First-principles data

Crystal	Symmetry	Theory	Result
Fe4Mo3O13	P1, No. 1	r2SCAN+U	ρ 2.38 g cm⁻³; energy above the lowest-energy combination of other phases 182 meV atom⁻¹
cubic perovskite PbGeO3	-	DFT-HSE06	computed minimum direct band gap 3.01 eV